Calculated properties

With GGA-PBEsol, we obtain for Pt₂Ni₃TiAl₆ (space group Amm2) (+0.75% uniaxial strain along [100]) a calculated bandgap energy of 0.00 eV.
With WC, we obtain for Nb2Cu (space group P63/mmc) (at 20 GPa) a calculated bandgap energy of 0.00 eV.
Calculations on CaIrSn₂ (space group Cmcm) with SCAN yield a calculated bandgap energy of 0.00 eV.
With HSE12s, we obtain for ε-Ag₃Sn a calculated bandgap energy of 0.00 eV. In the lab, it shows a band gap of 0 eV (a metal, no gap).
Calculations on Mn₆ZnSnN₂ (space group P4/mmm) (+3% uniaxial strain along [100]) with mTASK yield a calculated bandgap energy of 0.00 eV.
Calculations on ScCuSe₂ (space group R-3m) with HSE03 yield a calculated bandgap energy of 1.79 eV.
Calculations on LaAuGa₂Al₄ (space group P4/mmm) with r2SCAN meta-GGA yield a calculated bandgap energy of 0.00 eV.
Calculations on HfS2Br2 (space group C2/m) with CAM-B3LYP yield a calculated bandgap energy of 5.53 eV.
Calculations on TaNb2VN4 (space group Pmm2) with PBE0 yield a calculated bandgap energy of 0.00 eV.
Calculations on PbZn₃Se₃Te (space group Imm2) with GW (G0W0@r2SCAN) yield a calculated bandgap energy of 1.35 eV.
Calculations on UBC (space group Cmcm) with r2SCAN meta-GGA yield a calculated bandgap energy of 0.00 eV.
With HSE06 hybrid DFT, we obtain for PbSbSe₂I (space group C2/m) (at 6 GPa) a calculated bandgap energy of 1.20 eV.
With r2SCANh, we obtain for WO3 (space group Pbcn) (at 4 GPa) a calculated bandgap energy of 2.76 eV. As measured, WO3 (phase not stated) at ambient pressure has a band gap of 2.8 eV (orthorhombic).
With r2SCAN meta-GGA, we obtain for CdGa₄Sb₄Se (space group Cm) a calculated bandgap energy of 0.37 eV.
Calculations on Al₄BN₄P (space group R3m) with HSE06 hybrid DFT yield a calculated bandgap energy of 0.00 eV.
With HSE06 hybrid DFT, we obtain for ordered InBr₀.₈I₀.₂ (space group C2/m) (+3.6% shear strain between [001] and [010]) a calculated bandgap energy of 1.73 eV.
Calculations on InBPSb (space group P222₁) with SCAN yield a calculated bandgap energy of 0.00 eV.
Calculations on C₁₁H₇AuIN (space group P-1) (at 8 GPa) with HSE03 yield a calculated bandgap energy of 2.44 eV.
Calculations on BaGdO₆I (space group P312) with HSE06 hybrid DFT yield a calculated bandgap energy of 3.83 eV.
With HSE06 hybrid DFT, we obtain for Na3CrH6 (space group C2/m) (-0.5% biaxial strain in the (001) plane) a calculated bandgap energy of 4.49 eV.
Calculations on As₂S₂Se (space group R-3m) (on the lattice of Sc2S2Se) with HLE17 yield a calculated bandgap energy of 0.83 eV. In the lab, unstrained As2S2Se (amorphous) shows an optical gap of 1.79 eV (298 K, glass; edge at 15% transmission, 0.178 cm thick (absorption about 8 cm-1), optical transmission).
Calculations on KGaBr₆ (space group P1) (-3% uniaxial strain along [001], other dimensions held) with r2SCANh yield a calculated bandgap energy of 3.11 eV.
Calculations on C10H7Br2NO3S (space group P-1) with DD-RSH-CAM yield a calculated bandgap energy of 5.38 eV.
Calculations on tetragonal CrB (at 10 GPa) with GGA-PBEsol yield a calculated bandgap energy of 0.00 eV. Measurements on CrB (orthorhombic, Bf type, Cmcm) at ambient pressure find a band gap of 0 eV (metallic, no gap).
Calculations on Ag3AsS4 (space group Pmn21) with PBEsol+D3(BJ) yield a calculated bandgap energy of 0.55 eV.
Calculations on CsMg₂Cd₂As₃ (space group Pmmm) (on the lattice of CsMg2Zn2As3) with HSE06 hybrid DFT yield a calculated bandgap energy of 1.11 eV.
With HSE06 hybrid DFT, we obtain for Cu2InAlS2TeSe (space group P1) a calculated bandgap energy of 1.65 eV.
Calculations on Hg4STe3 (space group P3m1) with GGA-PBEsol yield a calculated bandgap energy of 0.00 eV.
Calculations on Mg2Ge5ZnO8 (space group P4mm) with B3LYP yield a calculated bandgap energy of 1.73 eV.
With r2SCAN0, we obtain for MgTiS3 (space group C2/c) (on the lattice of MgSiS3) a calculated bandgap energy of 3.16 eV.
Calculations on CdAuF₅ (space group P-1) (-1.5% biaxial strain in the (001) plane) with HSE06 hybrid DFT yield a calculated bandgap energy of 4.23 eV.
Calculations on HfSnSe₂Te₂ (space group P3m1) with HSE06+D3(BJ) yield a calculated bandgap energy of 0.00 eV.